Within r2SCAN, orthorhombic Cu2AuZn8 [Imm2] is found to have a shear modulus G of 43.1 GPa, a Young's modulus of 114 GPa, a ν of 0.33, a density ρ of 9.06 g cm⁻³, a bulk modulus under hydrostatic loading of 109 GPa and a universal elastic anisotropy index of 0.29. tetragonal Sr2Pd4CuGa3 [P-4m2] was studied in r2SCAN, where its hyperbolic bandwidth equals 0.00 eV and its average interband ε₂ between 800 and 2500 nm equals 36. Within r2SCAN, ScAg2Au8 [C2/m] is found to have a C11 of 181 GPa, a C12 of 121 GPa, a C13 of 103 GPa, a C22 of 167 GPa, a C23 of 124 GPa and a C33 of 187 GPa. Within r2SCAN+U shifted to the HSE06 gap, monoclinic BaCoTaO5 [C2/c] is found to have an absorption threshold for vertical transitions at α = 1 μm⁻¹ of 2.81 eV, a calculated energy difference ΔE (absorption onset minus band gap) of 0.09 eV, an absorption threshold for vertical transitions at α = 10 μm⁻¹ of 3.38 eV, an α_dir(589 nm) of 0.00 per μm and an ideal PCE at 0.5 μm absorber thickness (direct transitions only) of 6.2 %. rhombohedral EuSc(BO3)2 [R-3] was studied in r2SCAN, where its principal EFG component Vzz at the Sc site equals -1.66 ×10²¹ V/m², its ηQ(Sc) equals 0.04, its unsigned quadrupole coupling constant (QCC) of Sc equals 8.83 MHz, its highest-frequency Sc NQR line equals 1.89 MHz, its principal EFG component Vzz at the B site equals 2.73 ×10²¹ V/m² and its ηQ(B) equals 0.01. monoclinic MgFe2Br8 [C2/m] was studied in r2SCAN+U+rVV10 shifted to the HSE06 gap, where its absorption threshold for vertical transitions at α = 1 μm⁻¹ equals 2.91 eV, its calculated energy difference ΔE (absorption onset minus band gap) equals 0.09 eV, its absorption threshold for vertical transitions at α = 10 μm⁻¹ equals 3.01 eV, its α_dir(589 nm) equals 0.00 per μm and its ideal PCE at 0.5 μm absorber thickness (direct transitions only) equals 5.7 %. Within r2SCAN, tetragonal CuAuGe [P4/nmm] is found to have an E_form of 0.1 eV atom⁻¹. Within r2SCAN, BaRh2Sn [P63/mmc] is found to have a bulk resistivity times mean free path along the axis where the product is largest of 87.7 ×10⁻¹⁶ Ω m². C20H20N2O8Zn [P-1] was studied in r2SCAN+rVV10, where its C24 equals -0.4 GPa, its C25 equals -0.2 GPa, its C26 equals -0.9 GPa, its C34 equals 24.7 GPa, its C35 equals -7.1 GPa and its C36 equals -3.1 GPa. monoclinic FrLa(CO3)2 [C2/c] was studied in r2SCAN shifted to the HSE06 gap, where its refractive index at 589 nm at 20° to the c axis equals 1.64, its refractive index at 589 nm for light polarized along b equals 1.71 and its RI at 589 nm (vibration direction 41° from a) equals 1.74. Within r2SCAN, tetragonal Sr2CaAl [P4mm] (remark: metallic, and in good metals electrons carry most of the heat) is found to have an electronic thermal conductivity LσT at 300 K (Wiedemann–Franz) of 22 W/(m·K), a bulk modulus divided by modulus of rigidity of 1.28, a compressional wave velocity of 4.00 km s⁻¹, a speed of sound (transverse waves) of 2.48 km s⁻¹, an average acoustic velocity of 2.73 km s⁻¹, a Debye temperature θD of 238 K and a κL,min of 0.43 W/(m·K). Within HSE06, monoclinic CoMnS4 [P21/c] is found to have a calculated minimum direct band gap of 1.20 eV.